## TiN, ε_biax = +3% in the (001) plane, all other strains zero
MEAM (force field) results
lowest optical phonon frequency at Γ (imaginary shown as negative): 461.3 cm^-1

## monoclinic Co3Al4 [Cm]
DFT-PBEsol results
DOS near EF (about ±0.2 eV): 0.632 states/eV per atom

## Th2MnN3 [C2/m]
DFT-HSE06 results
maximum atom-resolved spin moment: 2.764 μB

## CaSc2Si2O8 [P-3c1]
PBEsol0 results
calculated minimum vertical band gap: 6.984 eV

## orthorhombic ScTaO4 [Cmc21], ε_biax = +3% in the (001) plane
DFT-PBEsol results
atomic volume: 13.2 A^3/atom

## Si5Ge3 [P-43m]
DFT-PBEsol results
calculated minimum vertical band gap: 0.382 eV

## trigonal MgPbSSe [P3m1]
DFT-r2SCAN results
ΔHf: -0.96 eV/atom

## tetragonal CsTiICl2 [P4/mmm], uniaxially strained by -2.25% along [100]
revPBE results
atomic volume: 33.4 A^3/atom

## NbWMo2S5Se3, isolated sheet, biaxially strained in plane by +1%
DFT-PBE results
DOS near EF (about ±0.2 eV): 0.315 states/eV per atom
total energy per atom referenced to zero strain: 2.469 meV/atom
mean in-plane 2D stress (positive = tensile): 1.399 N/m

## InGaSSe, sheet, +1.5% biaxial strain in its plane
DFT-HSE06 results
calculated energy gap: 2.44 eV

## FeS, isolated sheet, using the FeSe cell parameters
DFT-PBEsol results
remark: doubtful
mean NN distance: 2.166 angstrom
z_max − z_min of the atomic positions: 2.372 angstrom
average distance from the S site to its 4 nearest neighbors: 2.166 angstrom

## tetragonal ordered Hf0.25Zr0.75O2 [P-4m2]
GLLB-SC results
electron effective mass: 1.12 m_0

## Ge3Si3N8 [R-3m]
DFT-r2SCAN results
harmonic average of the effective mass of holes over crystal directions: 0.804 m_0

## orthorhombic SnPbGe2 [Pmn21], ε_biax = -3% in the (001) plane
DFT-PBE results
atomic volume: 30.9 A^3/atom

## orthorhombic ordered Zr0.5Ti0.5O2 [Cmmm], ε_biax = +3.6% in the (001) plane
PET-MAD-S 1.6 (machine-learned potential) results
atomic volume: 12.2 A^3/atom

## tetragonal Bi2O2Se [I4/mmm]
DFT-PBE results
calculated minimum vertical band gap: 1.516 eV

## orthorhombic TaWN2 [Amm2]
MACE-MPA-0 (machine-learned potential) results
atomic volume: 10.3 A^3/atom

## WC-type MoN [P-6m2]
DFT-PBEsol results
DOS near EF (about ±0.2 eV): 0.529 states/eV per atom
average Fermi velocity: 6.441 10⁵ m/s

## trigonal C7Si5 [P3m1]
DFT-PBE results
DOS near EF (about ±0.4 eV): 0.161 states/eV per atom

## tetragonal Fe2CoMn [P4/mmm]
DFT-PBEsol results
ΔHf: 0.03 eV/atom

## trigonal TiO2 [P3121], uniaxially strained by +0.8% along [1-100]
Buckingham (force field) results
total energy per atom referenced to zero strain: 0.122 meV/atom
uniaxial stress (tension positive): 0.240 GPa

## Ga3Al3As5Sb [Cm], +2% biaxial strain in the (001) plane
mBJ results
harmonic average of the effective mass of holes over crystal directions: 0.235 m_0

## half-Heusler LuPtBi
DFT-PBE results
remark: doubtful
DOS near EF (about ±0.2 eV): 0.056 states/eV per atom

## VMoSTe3 [P3m1], on the lattice of WMoSTe3
rVV10 results
remark: doubtful
DOS near EF (about ±0.2 eV): 0.207 states/eV per atom
spin polarization near EF: -26.25 %

## tetragonal LiBPbO4 [I-4]
DFT-r2SCAN results
remark: without LO-TO splitting
highest phonon wavenumber at q = 0 (without LO–TO splitting): 910 cm^-1

## rhombohedral Li2TaNbO6 [R3], [11-20], [0001] shear strain component = +1.12%
DFT-PBEsol results
total energy per atom referenced to zero strain: 0.311 meV/atom
τ_shear: 0.878 GPa

## tetragonal Sb2TaOsO8 [I-4]
DFT-PBE results
spin polarization near EF: -27.32 %

## SiGe [Cm]
PET-OMAD-S (machine-learned potential) results
atomic volume: 21.2 A^3/atom

## cubic RbNb2O6 [Fd-3m], using the RbW2O6 cell parameters
DFT-PBE results
DOS near EF (about ±0.4 eV): 0.529 states/eV per atom

## orthorhombic ordered Ta0.5Nb0.5P [Pmm2]
MACE-MPA-0 (machine-learned potential) results
Hill shear modulus: 111.7 GPa
isotropic Young's modulus in the Voigt–Reuss–Hill (VRH) scheme: 280.2 GPa
VRH Poisson's ratio: 0.255
polycrystalline longitudinal sound velocity: 6.141 km s⁻¹
polycrystalline shear wave velocity: 3.523 km s⁻¹
elastic Debye temperature θD: 467.4 K

## HfNiSi2 [Pmm2], at 10 GPa
DFT-PBEsol results
lattice constant a: 3.678 angstrom
b: 12.60 angstrom
length of lattice vector c: 4.698 angstrom
D_calc: 8.950 g/cm³
mean NN distance: 2.400 angstrom
minimum first-shell distance around Si: 2.292 angstrom

## tetragonal YSc2InN4 [I-4m2], ε_biax = -0.75% in the (001) plane
DFT-PBEsol results
remark: without LO-TO splitting
highest phonon wavenumber at q = 0 (without LO–TO splitting): 507 cm^-1